First-principles data

| compound | symmetry | system | theory | result | lab value |
|---|---|---|---|---|---|
| D022 TiAl3 | I4/mmm, tetragonal | - | DFT-PBE | crystallographic density Dx 3.36 g cm⁻³; energy relative to competing phases 6 meV/atom; cohesive energy Ec 4.29 eV atom⁻¹; density of states at the Fermi energy 0.43 per eV per atom | density 3.4 g/cm³ |
| WIrB | Pnma, orthorhombic | - | DFT-PBE | crystallographic density Dx 17.52 g cm⁻³; energy relative to competing phases 127 meV/atom; cohesive energy Ec 7.56 eV atom⁻¹; density of states at the Fermi energy 0.31 per eV per atom | - |
| Cs3TaTe4 | P-42_1c, tetragonal | - | DFT-r2SCAN | crystallographic density Dx 4.56 g cm⁻³; energy relative to competing phases -90 meV/atom | - |
| Y2MnS4 | Fd-3m, cubic | - | DFT-r2SCAN | crystallographic density Dx 3.52 g cm⁻³; energy relative to competing phases 21 meV/atom; cohesive energy Ec 5.35 eV atom⁻¹ | Y2MnS4 (orthorhombic, Cmcm): density 3.94 g/cm³ |
| Mg(OH)2·H2O | P1, triclinic | - | r2SCAN+D3 | crystallographic density Dx 2.11 g cm⁻³; energy relative to competing phases 56 meV/atom | - |
| NiFeO2 | C2/m | - | r2SCAN+U+rVV10 | crystallographic density Dx 6.33 g cm⁻³; energy relative to competing phases 63 meV/atom | - |
| La3Cu3As4 | C2/m, monoclinic | - | DFT-r2SCAN | crystallographic density Dx 6.76 g cm⁻³; energy relative to competing phases 44 meV/atom; cohesive energy Ec 4.59 eV atom⁻¹; density of states at the Fermi energy 0.06 per eV per atom | - |
| Heusler ScNi2Sn | Fm-3m, cubic | - | BEEF-vdW | crystallographic density Dx 7.50 g cm⁻³; density of states at the Fermi energy 0.65 per eV per atom | - |
| SrCrAcO4 | I4mm, tetragonal | - | r2SCAN+U | crystallographic density Dx 7.37 g cm⁻³; energy relative to competing phases -4 meV/atom | - |
| CoWF6 | R-3 | - | r2SCAN+U | crystallographic density Dx 5.59 g cm⁻³; energy relative to competing phases -44 meV/atom | - |
| Zn2AlSn5 | P-1, triclinic | - | DFT-r2SCAN | crystallographic density Dx 5.52 g cm⁻³; energy relative to competing phases 45 meV/atom; cohesive energy Ec 2.81 eV atom⁻¹; density of states at the Fermi energy 0.14 per eV per atom | - |
| KAuF6 | R-3m, rhombohedral | - | DFT-r2SCAN | crystallographic density Dx 4.80 g cm⁻³; energy relative to competing phases 6 meV/atom; cohesive energy Ec 2.88 eV atom⁻¹ | - |
| Rb2CoF6 | I4/mmm, tetragonal | - | DFT-r2SCAN | crystallographic density Dx 3.83 g cm⁻³; energy relative to competing phases -103 meV/atom; cohesive energy Ec 3.85 eV atom⁻¹ | - |
| AgCrF3 | P-1 | - | r2SCAN+U | crystallographic density Dx 5.33 g cm⁻³ | - |
| RbCr2SbTe2 | P-6m2, hexagonal | - | r2SCAN+rVV10 | crystallographic density Dx 5.71 g cm⁻³; energy relative to competing phases 14 meV/atom; cohesive energy Ec 3.25 eV atom⁻¹; density of states at the Fermi energy 0.18 per eV per atom | - |
| YbHfRe4 | P-3m1, trigonal | - | DFT-r2SCAN | crystallographic density Dx 17.29 g cm⁻³; energy relative to competing phases -2 meV/atom; cohesive energy Ec 6.71 eV atom⁻¹; density of states at the Fermi energy 0.82 per eV per atom | - |
| WOsB4 | P-6m2, hexagonal | - | DFT-r2SCAN | crystallographic density Dx 12.50 g cm⁻³; energy relative to competing phases 61 meV/atom; cohesive energy Ec 7.11 eV atom⁻¹; density of states at the Fermi energy 0.29 per eV per atom | - |
| CsIn2I6 | F222 | - | DFT-PBE | crystallographic density Dx 1.61 g cm⁻³; cohesive energy Ec 2.23 eV atom⁻¹ | - |
| MgMoO4 | F-43m, cubic | - | DFT-r2SCAN | crystallographic density Dx 1.97 g cm⁻³; energy relative to competing phases 69 meV/atom; cohesive energy Ec 5.54 eV atom⁻¹ | - |
| Rb4BaS3 | Imm2, orthorhombic | spin-unpolarized | DFT-r2SCAN | crystallographic density Dx 2.83 g cm⁻³; cohesive energy Ec 3.17 eV atom⁻¹ | - |
| D03-ordered Fe3Co | - | - | DFT-PBE | crystallographic density Dx 8.14 g cm⁻³; energy relative to competing phases 3 meV/atom; cohesive energy Ec 4.98 eV atom⁻¹; density of states at the Fermi energy 0.57 per eV per atom | - |
| YFeGa4 | Pmma, orthorhombic | - | DFT-r2SCAN | crystallographic density Dx 6.90 g cm⁻³; energy relative to competing phases 68 meV/atom; cohesive energy Ec 3.73 eV atom⁻¹; density of states at the Fermi energy 0.33 per eV per atom | - |
| Ti3VC3N | Pm-3m, cubic | - | DFT-r2SCAN | crystallographic density Dx 5.28 g cm⁻³; energy relative to competing phases 17 meV/atom; cohesive energy Ec 6.93 eV atom⁻¹; density of states at the Fermi energy 0.35 per eV per atom | - |
| KNa2Zn3Sb3 | P-6m2, hexagonal | - | DFT-r2SCAN | crystallographic density Dx 4.31 g cm⁻³; energy relative to competing phases 6 meV/atom; cohesive energy Ec 2.12 eV atom⁻¹ | - |
| FeOBr | Pca2_1, orthorhombic | - | r2SCAN+rVV10 | crystallographic density Dx 3.90 g cm⁻³; cohesive energy Ec 4.29 eV atom⁻¹ | - |
| AcBi2NiReO9 | P2_1, monoclinic | - | r2SCAN+U | crystallographic density Dx 8.80 g cm⁻³; energy relative to competing phases 16 meV/atom | - |
| YbUN2 | I4_1/amd, tetragonal | - | DFT-r2SCAN | crystallographic density Dx 12.63 g cm⁻³; energy relative to competing phases 31 meV/atom; cohesive energy Ec 5.89 eV atom⁻¹; density of states at the Fermi energy 0.48 per eV per atom | - |
| Cu9O8 | Pmmm, orthorhombic | - | DFT-r2SCAN | crystallographic density Dx 6.27 g cm⁻³; energy relative to competing phases 37 meV/atom; cohesive energy Ec 4.09 eV atom⁻¹ | - |
| LiLuP2Se6 | P-31c, trigonal | - | r2SCAN+rVV10 | crystallographic density Dx 4.83 g cm⁻³; energy relative to competing phases -38 meV/atom; cohesive energy Ec 3.81 eV atom⁻¹ | - |
| Zn3SiAs2Te2 | P-4m2 | - | r2SCAN+rVV10 | crystallographic density Dx 5.34 g cm⁻³; energy relative to competing phases 60 meV/atom; cohesive energy Ec 2.96 eV atom⁻¹ | - |
| K2PdCl6 | I4/mmm, tetragonal | - | DFT-r2SCAN | crystallographic density Dx 2.91 g cm⁻³; energy relative to competing phases 108 meV/atom; cohesive energy Ec 2.80 eV atom⁻¹ | - |
| Zr2Os3Al | P6_3/mmc, hexagonal | - | DFT-r2SCAN | crystallographic density Dx 12.93 g cm⁻³; energy relative to competing phases 71 meV/atom; cohesive energy Ec 7.06 eV atom⁻¹; density of states at the Fermi energy 0.85 per eV per atom | - |